Computed values

1. Cu$_{2}$SiO$_{4}$ [I$\bar{4}$2d, tetragonal], -0.8% biaxial strain in the (001) plane: r2SCAN+D4 volume 11 Å³/atom
2. ScRh$_{3}$B$_{2}$ [P6/mmm, hexagonal]: MS-PBEl volume 13 Å³/atom
3. SrIrGe$_{3}$ [I4mm, tetragonal]: LDA volume 20 Å³/atom
4. MnCo$_{2}$Bi [Immm, orthorhombic]: MACE-MPA-0 (machine-learned potential) volume 15 Å³/atom
5. Sc$_{2}$Ti$_{2}$SiGe [Imma, orthorhombic]: PBEsol volume 18 Å³/atom
6. CsK$_{2}$BiO$_{4}$ [I$\bar{4}$2m, tetragonal], at 5 GPa: PET-OMAD-S (machine-learned potential) volume 19 Å³/atom
7. SnB$_{2}$TiS$_{6}$ [R$\bar{3}$, rhombohedral], +0.5% biaxial strain in the (0001) plane: TM volume 20 Å³/atom
8. silver(II) sulphate (AgSO$_{4}$) [I$\bar{4}$, tetragonal]: PBEsol volume 14 Å³/atom
9. ScAuS$_{2}$ [R3m, rhombohedral]: PET-MAD-S 1.6 (machine-learned potential) volume 21 Å³/atom
10. CdGaPSe [R3m, rhombohedral]: WC volume 24 Å³/atom
11. V$_{4}$AgCuC$_{2}$ [P$\bar{6}$m2, hexagonal]: SOGGA11 volume 13 Å³/atom
12. Na2LiInBr2Cl4 [P1], +1.6% uniaxial strain along [100]: PET-OMat-S (machine-learned potential) volume 28 Å³/atom
13. Li$_{2}$CdGeS$_{3}$Se [Cm, monoclinic]: r2SCAN volume 22 Å³/atom
14. L12 titanium trialuminide, +0.5% uniaxial strain along [110]: HSE06 volume 16 Å³/atom
15. ZrSeTe [C2/m, monoclinic], -0.8% uniaxial strain along [100]: rVV10 volume 29 Å³/atom
16. MgGeAs2 [I-42d], at 2 GPa: r2SCAN volume 24 Å³/atom
17. NaIrSe$_{2}$ [P$\bar{3}$m1, trigonal]: PBEsol volume 20 Å³/atom
18. Al$_{6}$N$_{5}$P [P31m, trigonal], -2.4% biaxial strain in the (0001) plane: r2SCAN volume 11 Å³/atom
19. Lu3GaAlN5 [I4mm]: HSE06 volume 12 Å³/atom
20. SrCaSF$_{2}$ [P4/mmm, tetragonal], 2 + 2 superlattice: PBEsol volume 18 Å³/atom
21. Sc2S2Te [P-3m1]: r2SCAN volume 23 Å³/atom
22. Ti$_{2}$Al$_{3}$Ag$_{3}$ [Pm, monoclinic]: PET-OMat-S (machine-learned potential) (remark: doubtful: the cells may differ in a second way, such as a distortion that only some of them made, so their differences needn't come from the stated change) volume 17 Å³/atom
23. Ta$_{2}$S$_{5}$ [C2/c, monoclinic]: PBEsol volume 20 Å³/atom
24. B3 magnesium selenide, -1.2% biaxial strain in the (001) plane: LDA volume 25 Å³/atom